With DFT-r2SCAN, we obtain for diffusion of the pair of substitutional Ge and a vacancy on Si sites along the Σ7 (321)[-111] symmetric tilt grain boundary in diamond-cubic Si (charge 0) (remark: not checked against measurements) a segregation energy from the same defect in bulk Si (negative if bound) of -3.05 eV.